Calculated properties

ordered PtGe<sub>0.5</sub>Si<sub>0.5</sub> (No. 26), (110) surface, d<sub>slab</sub> = 9.3 Å by r2SCAN meta-GGA => density of states within about 0.2 eV of the Fermi level 0.251 states/eV per atom
ordered MoSe<sub>1.5</sub>Te<sub>0.5</sub> (No. 8), freestanding sheet, thickness of 2 layers by PBE+D3(BJ) (remark: doubtful) => electron affinity 3.62 eV
In3Al2NAs4 (R3m) by DFT (PBEsol) => bulk modulus 69 GPa
MoSSe (P63mc), sheet, 2 layers by PBE+D3(BJ) (remark: doubtful) => mean electron mass 0.72 electron masses
Hf<sub>6</sub>C<sub>5</sub> (No. 12) by DFT (PBEsol) => density of states within about 0.4 eV of the Fermi level 0.231 states/eV per atom
Ba<sub>2</sub>TiSnO<sub>6</sub> (No. 225) by DFT (PBEsol) => lattice constant a 8.103 Å, density 6.707 g/cm³, mean distance to the nearest neighbour 2.164 Å, mean distance from Ba to its 12 nearest neighbours 2.865 Å
rutile VO<sub>2</sub> (No. 136), (001) surface, d<sub>slab</sub> = 4.3 Å by DFT-LDA => calculated band gap 0.00 eV [observed: bulk VO2 (phase not stated): band gap 0.6 eV (insulating phase)]
Na<sub>2</sub>SbPN<sub>4</sub> (No. 82) by DFT (PBEsol) => longitudinal speed of sound in a polycrystal 6.247 km/s, transverse speed of sound in a polycrystal 3.503 km/s, elastic Debye temperature 493.2 K
Hf3ZrO8 (I-42m), neutral O vacancy (next to 2 Hf), 24-atom cell by PBE0 => calculated widest gap near the Fermi level 3.160 eV, calculated gap between filled and empty levels 2.774 eV
ZrTa<sub>2</sub>C<sub>3</sub> (No. 164), (10-10) surface, d<sub>slab</sub> = 11.1 Å by WC => work function 4.47 eV
W2Ag (Fmmm), (001) surface, 6.9 Å film by r²SCAN+rVV10 => density of states within about 0.2 eV of the Fermi level 0.900 states/eV per atom
Ni<sub>3</sub>Sn<sub>2</sub>Sb<sub>2</sub> (No. 12) by MACE-MPA-0 (machine-learned potential) => volume 18.5 Å³ per atom
ZnSiS3 (Cc), (010) surface, 5.6 Å film by HSE06@PBE => ionization potential 7.13 eV
NiPt (P-6m2), (11-20) surface, 8.0 Å film by vdW-DF-cx => density of states within about 0.2 eV of the Fermi level 1.646 states/eV per atom, spin polarisation near the Fermi level -55.68 %, largest spin moment on one atom 0.838 μB
Si<sub>2</sub>CGe (No. 156), point defect P<sub>C</sub> (site 3 of 4), 1 out of 12 by DFT (PBEsol) (remark: doubtful: it includes the strain energy of another functional's geometry) => substitution energy -0.51 eV
zinc-blende CdSe (F-43m), (110) surface, 8.6 Å film by PBE+D4 => surface energy 0.43 J/m²
Sr<sub>2</sub>TiSnO<sub>6</sub> (No. 87), (100) surface, d<sub>slab</sub> = 11.3 Å by CHGNet 0.3.0 (machine-learned potential) => surface energy 0.86 J/m²
SnSi4C5 (P3m1), Ga substituting for Sn, 1 in 7 by DFT (PBE) (remark: doubtful: the moment doesn't fit the electron count, so bands are partly filled on this k-mesh) => net spin moment of the cell 0.556 μB, largest spin moment on one atom 0.053 μB
Ti<sub>2</sub>CN (No. 164), (10-10) surface, d<sub>slab</sub> = 10.4 Å by DFT (PBE) => work function 3.00 eV
α-AgCuPO<sub>4</sub>, neutral point defect Ag<sub>P</sub>, 28-atom cell, μ<sub>i</sub> = μ<sub>i</sub>(pure element) by PET-OMat-S (machine-learned potential) => defect formation energy 9.18 eV
Al<sub>2</sub>InGa<sub>3</sub>N<sub>6</sub> (No. 157) by PET-MAD-S 1.6 (machine-learned potential) => elastic Debye temperature 642.7 K
BiSbTe<sub>3</sub>, freestanding sheet by HSE06@PBE (remark: doubtful) => ionization potential 5.23 eV
TaMo<sub>3</sub>S<sub>6</sub>Se<sub>2</sub> (No. 6), point defect N<sub>S</sub> (site 2 of 6), 1 out of 12 by r²SCAN+D3(BJ) (remark: doubtful) => density of states within about 0.4 eV of the Fermi level 0.209 states/eV per atom
MgTe, film with its surfaces parallel to the (10-10) planes, thickness ≈ 7 Å by DFT (PBE) => lattice constant a 4.233 Å, lattice constant b 6.881 Å, mean distance to the nearest neighbour 2.935 Å, height between the outermost atoms 6.101 Å